| Formula | Space group | Functional | Energy relative to the R3m structure [meV/atom] |
|---|---|---|---|
| 3C-SiC | F-43m | PBEsol | 0.21 |